Calculated properties

DFT (r2SCAN) predicts that orthorhombic In2 N3 Y1 (space group Cmc21, No. 36) has a calculated electronic band gap of 1.58 eV.

hybrid DFT (HSE06) predicts that tetragonal I1 Li1 (space group P4/nmm, No. 129) has a calculated electronic band gap of 5.14 eV. When I1 Li1 (NaCl structure, Fm-3m) is measured, the band gap is 6.1 eV.

hybrid DFT (HSE06) predicts that monoclinic H3 O2 P1 (space group C2, No. 5) has a calculated electronic band gap of 6.79 eV.

hybrid DFT (HSE06) predicts that SnAs2S2 (space group R-3m) has a calculated electronic band gap of 0.27 eV.

hybrid DFT (HSE06) predicts that monoclinic Bi2 O12 Sr2 Ti3 Zn1 (space group Cm, No. 8) has a calculated electronic band gap of 4.08 eV.

G0W0 with spin-orbit coupling predicts that rhombohedral Al2 Ge4 O9 (space group R3, No. 146) has a calculated electronic band gap of 5.66 eV.

hybrid DFT (HSE06) predicts that rhombohedral Ba1 La1 N3 Nb2 O3 (space group R3, No. 146) has a calculated electronic band gap of 1.98 eV.

r2SCAN+rVV10 predicts that triclinic Cd2 O9 Sn5 Te2 (space group P1, No. 1) has a calculated electronic band gap of 1.20 eV.